Simulation summary

formula & symmetry & case & method & remark & result \\
\hline
4H-SiC & P63mc, hexagonal & nearest-neighbor Al_Si–C_Si pair, 4H polytype, charge 0, spin 1/2, on the quasi-cubic site of Si and the quasi-cubic site of Si, about C1 symmetry, nucleus: C with 3 Si at 1.85 to 1.87 Å and 1 Al at 1.96 Å, 3.26 Å from the atom with the most spin & HSE06 & - & isotropic HFCC for ¹³C 9.55 MHz; anisotropic ¹³C HFC A_aniso (A∥ = A_iso + 2A_aniso) 10.0 MHz; integrated spin magnetization in the atom's Voronoi volume 0.091 electrons; atomic s spin population ρs (PAW sphere) 0.003 electrons; PAW-sphere p spin population of the atom 0.055 electrons \\
reconstructed a-HfO2 surface with F & - & recoil ejection of F from the surface, single recoil event of 7.929 eV, outermost F knocked outward at 0° to the surface normal, 1 F-Hf bond to the substrate, 1.19 nm² supercell at 0 K & r2SCAN molecular dynamics & the fragment may still share charge with the slab where its flight was stopped; a learned potential made the glass & restoring force on F at 6.23 fs 3.89 eV/Å; restoring force on F at 13.47 fs 2.86 eV/Å; restoring force on F at 20.51 fs 1.96 eV/Å; restoring force on F at 30.24 fs 1.28 eV/Å; restoring force on F at 41.34 fs 0.70 eV/Å; restoring force on F at 51.42 fs 0.49 eV/Å \\
zircon-type HfSiO4 & - & Ti_Hf center, charge -2, spin 1, about Cs symmetry, nucleus: Si with 4 O at 1.60 to 1.63 Å, 3.53 Å from the atom with the most spin & HSE06 & the isotropic part lacks core polarization & ²⁹Si A-tensor principal component of least magnitude -2.82 MHz; intermediate-magnitude principal value of the ²⁹Si hyperfine tensor -3.56 MHz; largest-magnitude principal component of A(²⁹Si) -4.27 MHz \\
C interstitial near the SiO2/4H-SiC(1-100) interface & - & on the amorphous SiO2 side of interface 1 at 1.1 Å, 1 C + 1 O neighbours in the +2 state and 1 O + 2 Si in the -2 state & TASK & one site in one model; includes a wider rearrangement of the stack; its rebonding leaves an atom further out short of a bond; the defect moves or rebonds away from this site; its depth differs with its charge; the same calculation in HSE06 missed its lab check & thermodynamic charge-state transition energy (+1/0) measured from the valence band top of 4H-SiC 2.31 eV \\
orthorhombic CaAu2 & Imma, orthorhombic & - & RPBE & not checked against measurements & specific Sharvin conductance, (111) plane 0.493 ×10¹⁵ S/m²; average Sharvin conductance per unit area over all plane orientations 0.465 ×10¹⁵ S/m² \\
hydroxylated MgO(111), with 13.1 bridging OH per nm² & - & band of the rock of CH3 bonded to N (the highest in wavenumber of 3 such; 3 modes per cell) at the reacting site after the step O-H* + Hf(NMe2)4 → O-Hf(NMe2)3* + HNMe2, 0.9 nm² cell & PBEsol & such values missed their lab check in r2SCAN+rVV10; the product may have lower forms & intensity-weighted average harmonic wavenumber 1212 cm⁻¹ \\
sinoite (Si2N2O) & - & nearest-neighbor B_Si–N_O pair, charge +1, spin 1/2, about C1 symmetry, nucleus: Si with 1 O at 1.60 Å and 3 N at 1.69 to 1.83 Å, 2.74 Å from the atom with the most spin & r2SCAN on HSE06 geometries & - & integrated spin magnetization in the atom's Voronoi volume 0.015 electrons \\
amorphous InGaO_x (In/Ga = 2/1) & - & O atom (bonded to 1 In and 2 Ga at 1.89 to 2.13 Å), sample 6, generated by quenching, no defect introduced & HSE06 on r2SCAN geometries & such values missed their lab check; a learned potential made the glass & C_Q(¹⁷O) 4.84 MHz \\